DFT results

* Ta2Nb3N5 (P-6m2, No. 187), +1.6% biaxial strain in the (0001) plane, other dimensions held: DFT (LDA) calculated energy gap 0.00 eV
* TiTaW2Mo4 (R-3m, No. 166), +1% biaxial strain in the (0001) plane, other dimensions held: DFT-PBEsol calculated energy gap 0.00 eV